DFT results

Within rev-vdW-DF2, Si-precovered Rh(111) (10.2 Si per nm²) with adsorbed RhCl(PF3)2 (supercell area of 1.57 nm²) (remark: an adsorbed state may be short-lived; it may split as it lands) is found to have a nearest surface Si distance from adsorbate Rh of 2.32 Å, a nearest surface Si distance from adsorbate Cl of 2.27 Å, an intra-adsorbate Rh–Cl bond length of 2.67 Å, a d_max(Rh-P) within the adsorbate of 2.27 Å and a d_max(F-P) within the adsorbate of 1.58 Å.